Computed values

Task: estimate the r2SCAN+U result for Ce<sub>2</sub>FeO<sub>5</sub> (Pnma, no. 62).
Answer: calculated bandgap 0.10 eV

Task: estimate the r²SCAN result for Ag<sub>16</sub>Hg<sub>7</sub>Ge<sub>8</sub>NbO<sub>32</sub> (P1, no. 1).
Answer: calculated bandgap 0.00 eV

Q: What does HSE give for Sr<sub>3</sub>AlHO<sub>4</sub> (I4/mcm, no. 140)?
A: The calculated bandgap is 6.05 eV.

Task: estimate the HSE result for NiSn<sub>7</sub>Ge<sub>16</sub>O<sub>48</sub> (C2, no. 5).
Answer: calculated bandgap 2.52 eV

Task: estimate the r2SCANh result for Hg12Cd11BeO24 (C2/m).
Answer: calculated bandgap 1.81 eV

Task: estimate the r2SCAN+U result for HfV<sub>3</sub>O<sub>9</sub> (Cc, no. 9).
Answer: calculated bandgap 1.98 eV

Q: What does r²SCAN give for ScInN<sub>2</sub> (Pmc2<sub>1</sub>, no. 26)?
A: The calculated bandgap is 2.11 eV.

In experiments on GeSb4Te7 (amorphous), the optical gap is 0.5 eV (film, optical transmission).
Task: estimate the evGW0 result for hexagonal GeSb4Te7 (P-3m1).
Answer: calculated bandgap 0.60 eV

Task: estimate the HSE result for LuTa<sub>3</sub>O<sub>9</sub> (Pnma, no. 62).
Answer: calculated bandgap 4.29 eV

Q: What does r2SCAN+rVV10 give for MnCr<sub>2</sub>O<sub>8</sub> (C2/m, no. 12)?
A: The calculated bandgap is 1.61 eV.

Q: What does HSE give for Mg<sub>3</sub>Se<sub>2</sub>S (Cc, no. 9)?
A: The calculated bandgap is 3.81 eV.

Q: What does r2SCAN+rVV10 give for Rb<sub>4</sub>In<sub>2</sub>Te<sub>5</sub> (P-1, no. 2)?
A: The calculated bandgap is 1.83 eV.

Task: estimate the HSE result for CaHg<sub>3</sub>Te<sub>4</sub> (P-43m, no. 215).
Answer: calculated bandgap 0.82 eV

Q: What does r²SCAN give for WTe<sub>8</sub>Se<sub>7</sub>O<sub>32</sub> (P1, no. 1)?
A: The calculated bandgap is 2.86 eV.

In experiments on CuSbSe2 (Pnma), the band gap is 1.09 eV (approximate value).
Q: What does HSE give for příbramite (CuSbSe2) (Pnma)?
A: The calculated bandgap is 1.22 eV.

Task: estimate the GW (G0W0 from r2SCAN) result for Ca4Al2Si2O11 (C2).
Answer: calculated bandgap 7.81 eV

Q: What does r²SCAN give for Lu<sub>2</sub>RuAl<sub>4</sub>Ge<sub>2</sub> (I4/mmm, no. 139)?
A: The calculated bandgap is 0.00 eV.

Task: estimate the HSE result for FeSbS (P21/c).
Answer: calculated bandgap 1.35 eV

Q: What does r²SCAN give for monoclinic SrBiO<sub>3</sub>?
A: The calculated bandgap is 0.73 eV.

Q: What does r²SCAN give for LiCu<sub>2</sub>SbS<sub>4</sub> (I-42m, no. 121)?
A: The calculated bandgap is 0.41 eV.

Q: What does HSE give for Mg<sub>2</sub>CdZnS<sub>4</sub> (Pmn2<sub>1</sub>, no. 31)?
A: The calculated bandgap is 3.55 eV.

Measurements on LiBiO3 (Pccn) find an optical gap of 1.7 eV (diffuse reflectance).
Q: What does HSE give for LiBiO3 (Pccn)?
A: The calculated bandgap is 1.60 eV.

Q: What does DD-RSH-CAM with spin-orbit coupling give for Na<sub>4</sub>AlHfSi<sub>2</sub>O<sub>8</sub>(PO<sub>4</sub>) (Cc, no. 9)?
A: The calculated bandgap is 8.61 eV.

Q: What does HSE give for BeB<sub>2</sub>C<sub>2</sub> (Pmmn, no. 59)?
A: The calculated bandgap is 1.09 eV.